{"formula": "tetragonal Ca3Zn(SeO3)4", "sg": "I41/a", "xc": "r²SCAN", "mean net atomic charge of Ca from Bader analysis [e]": 1.67, "mean net atomic charge of Zn from Bader analysis [e]": 1.35, "mean net atomic charge of Se from Bader analysis [e]": 2.04, "mean net atomic charge of O from Bader analysis [e]": -1.21}